DFT results

At the r2SCAN meta-GGA level, MgSnTeO6 in P321 (at 600 K) shows a median mean free path of heat-carrying phonons of 28 nm, a median v_g (heat carriers) of 3.3 km s⁻¹ and a median τ_ph (heat carriers) of 7.9 ps.
At the r²SCAN+rVV10 level, iodine pentoxide in P21/c (absolute temperature 300 K) shows a median mean free path of heat-carrying phonons of 6.0 nm, a median v_g (heat carriers) of 1.7 km s⁻¹ and a median τ_ph (heat carriers) of 3.9 ps.
At the r2SCAN meta-GGA level, LiNd2OsO6 in P21/c (absolute temperature 300 K) shows a median mean free path of heat-carrying phonons of 35 nm, a median v_g (heat carriers) of 2.6 km s⁻¹ and a median τ_ph (heat carriers) of 11 ps.
According to r²SCAN+rVV10, BaSr2As4 in Fdd2 (absolute temperature 300 K) has a median mean free path of heat-carrying phonons of 27 nm, a median v_g (heat carriers) of 2.0 km s⁻¹ and a median τ_ph (heat carriers) of 14 ps.